Simulation summary

DFT-r2SCAN predicts that CaZrSiF2 (P3m1) has a bulk modulus of 79 GPa. DFT-r2SCAN predicts that a (11-20)-oriented ScZr4Os5 surface (R-3m, rhombohedral) has a surface energy of 2.7 J/m². DFT-r2SCAN gives Sc3BiSb2 (Immm, orthorhombic) a bulk modulus of 68 GPa. HSEsol predicts that CaLa2Se4 (I-42d, tetragonal) has a calculated band gap of 2.4 eV. DFT-r2SCAN gives the (10-11) surface of HfS (P63/mmc) a work function of 3.9 eV. G₀W₀@r²SCAN predicts that L12 TiZn3 (start: r²SCAN) has a lifetime of electrons at 2 eV by G0W0 of 4.5 fs, an inelastic mean free path of electrons at 2 eV by G0W0 of 1.1 nm, a lifetime of holes at 2 eV by G0W0 of 3.6 fs, an inelastic mean free path of holes at 2 eV by G0W0 of 3.2 nm and an inelastic mean free path of electrons at 5 eV by G0W0 of 0.9 nm. DFT-HSE06 gives Zn2PtO4 (Cmmm, orthorhombic) a calculated band gap of 3.1 eV. r²SCAN+rVV10 predicts that the (100) surface of HgSn8 (Pmm2) has a surface energy of 0.5 J/m².